[PBEsol] rhombohedral WCo intermetallic in R-3m, (10-10) facet, 4.6 Å thick film: work function Φ = 4.74 eV